Simulation summary

amorphous Al₂O₃ film surface with an areal OH density of 7.2/nm², reaction Ru(tmm)(CO)3 → Ru(tmm)(CO)2* + CO (Ru(tmm)(CO)3 = tricarbonyl(trimethylenemethane)ruthenium) at a full inhibitor layer of acetic acid (bound by AcOH + OH* → C2H3O2* + H2O; 5.4 per nm²), 1.11 nm² surface unit cell by r²SCAN+rVV10 (remark: a surface atom is drawn up, over an unknown barrier; an unconfirmed saddle; one patch of a glass that a learned potential made; the reference layer relaxed to a lower form; the slab has a lower form) -> reacting Ru-O distance at the transition state 2.85 Å, reacting Ru-C distance at the transition state 2.86 Å